Calculated properties

With HSE06-D3(BJ)//r2SCAN+rVV10, we obtain for the etch step (*Si)SiCl3 → *SiCl + SiCl2(g) (SiCl2 leaving; once the site has reacted with 2 Cl2) on Si₀.₅Ge₀.₅(100)-(2×1), with one Cl on each dimer atom (1.22 nm² slab cell) (remark: r2SCAN+rVV10 missed its lab check on desorption; a better way to the gas may need less; includes the strain of a crowded layer; one random arrangement of the alloy) an energy change on desorption of the gaseous product of 0.48 eV.
Calculations on the etch step (*O)SiF3 + H(g) → *OH + SiF3(g) (H• breaking the last Si-O back bond, from the O side; once the site has reacted with 2 HF) on α-cristobalite SiO2(101) with 4.9 F per nm² (1.63 nm² cell) with HSE06-D3(BJ)//r2SCAN+rVV10 (remark: not checked against measurements; a better way to the gas may need less) yield an E_des of the gaseous product of 0.52 eV.
With r2SCAN+rVV10, we obtain for the etch step (*Si)(*SiH)2SiH + HBr(g) → (*Si)(*SiH)2SiBr + H2(g) (HBr replacing H) on H-terminated Si(110) (one H per surface Si atom) (A_cell = 1.25 nm²) (remark: not checked against measurements; includes a rearrangement after desorption) an E_des of the gaseous product of -0.77 eV.
Calculations on the reaction N-H* + Hf(NEt2)4 → N-Hf(NEt2)3* + HNEt2 (first ligand exchange) on β-Si3N4(0001) with 6.0 NH2 and 6.0 NH per nm² (1.50 nm² cell) with RPBE//r2SCAN+rVV10 (remark: not checked against measurements; includes a rearrangement after desorption) yield a ΔE_des of the gaseous product of -2.15 eV.
Calculations on the etch step *RuO3 + *Cl → RuO3Cl(g) (the Ru is an adatom, and takes Cl from the terrace) on Ru(0001) bearing 4.0 terrace Cl per nm² (1.01 nm² slab cell) with r2SCAN+rVV10 (remark: not checked against measurements; a structure isn't fully relaxed; the open-shell product is less sure) yield a desorption energy of the gas-phase product from its most stable adsorbed configuration found of 5.93 eV.
With r2SCAN+rVV10, we obtain for the reaction O-H* + AlMe2Cl → O-AlMeCl* + CH4 (first ligand exchange) on amorphous Ta₂O₅ surface with an OH density of 4.7 nm⁻² (in-plane supercell area 1.27 nm²) (remark: not checked against measurements; includes a rearrangement after desorption; one patch of a glass that a learned potential made) a ΔE_des of the gaseous product of -0.69 eV.
With rev-vdW-DF2//r2SCAN+rVV10, we obtain for the etch step *Zn + *OH + HBr(g) → *Zn-Br + H2O(g) (HBr turning OH into H2O) on hydroxylated wurtzite ZnO(0001), with 5.6 bridging OH per nm² (1.08 nm² cell) (remark: not checked against measurements; a better way to the gas may need less; the polar slab has an unscreened field) an E_des of the gaseous product of 1.04 eV.
Calculations on the etch step *OH + *OH → *O + H2O(g) (H2O forming from OH and a neighbouring OH; once the site has reacted with 2 HBr) on unmodified (1̄11) face of monoclinic-phase ZrO₂ (1.33 nm² slab cell) with r2SCAN+rVV10 (remark: not checked against measurements; a better way to the gas may need less) yield an energy change on desorption of the gaseous product of 1.81 eV.
Calculations on the reaction O-H* + AlMe3 → O-AlMe2* + CH4 (first ligand exchange) on anatase TiO₂(001) surface hydroxylated with 4.7 singly coordinated (terminal) OH per nm² (in-plane supercell area 1.28 nm²) with rev-vdW-DF2//r2SCAN+rVV10 (remark: not checked against measurements; includes a rearrangement after desorption; other bonds change too) yield a ΔE_des of the gaseous product of -0.19 eV.
Calculations on the reaction O-H* + O-Co(C5H5)* → (O)2Co* + CpH (later ligand exchange; following O-H* + CoCp2 → O-Co(C5H5)* + CpH; the grafted Co is bonded to one O and two OH of the surface) on hydroxylated α-Al₂O₃(0001) with 15.3 bridging OH/nm² (in-plane supercell area 1.37 nm²) with RPBE//r2SCAN+rVV10 (remark: not checked against measurements; the reference surface isn't in its lowest form; the surface rearranged as it relaxed) yield a ΔE_des of the gaseous product of 0.87 eV.
With HSE06-D3(BJ)//r2SCAN+rVV10, we obtain for the reaction O-H* + O-Sn(NMe2)3* → (O)2Sn(NMe2)2* + HNMe2 (later ligand exchange; following O-H* + Sn(NMe2)4 → O-Sn(NMe2)3* + HNMe2; the grafted Sn is bonded to one O and one OH of the surface) on hydroxylated β-Ga₂O₃(010) surface (5.8 terminal OH nm⁻², 5.8 bridging OH nm⁻²) (in-plane supercell area 1.37 nm²) (remark: not checked against measurements) a ΔE_des of the gaseous product of 1.52 eV.
Calculations on the etch step *In + *OH + HI(g) → *In-I + H2O(g) (HI turning OH into H2O, with its I going to In) on amorphous InGaZnO₄ surface with an OH density of 6.9 nm⁻² (1.16 nm² slab cell) with r2SCAN+rVV10 (remark: not checked against measurements; a better way to the gas may need less; one patch of a glass that a learned potential made; the surface is metastable, as it has a lower form) yield an energy change on desorption of the gaseous product of 0.55 eV.
Calculations on the reaction O-H* + ZrCp(NMe2)3 → O-Zr(C5H5)(NMe2)2* + HNMe2 (first ligand exchange) on monoclinic HfO₂(001) with a bridging hydroxyl coverage of 7.6 OH/nm² (in-plane supercell area 1.06 nm²) with RPBE//r2SCAN+rVV10 (remark: not checked against measurements; includes a rearrangement after desorption) yield a ΔE_des of the gaseous product of -0.21 eV.
Calculations on the etch step *Sr + *OH + HCl(g) → *Sr-Cl + H2O(g) (HCl turning OH into H2O, with its Cl going to Sr) on hydroxylated tetragonal SrTiO3(001), SrO-ended, with 3.3 OH that bridge two Sr and 3.3 lattice OH per nm² (1.21 nm² cell) with ωB97M-V//r2SCAN+rVV10 (remark: not checked against measurements; a better way to the gas may need less; the surface is metastable, as it has a lower form) yield an energy change on desorption of the gaseous product of 1.17 eV.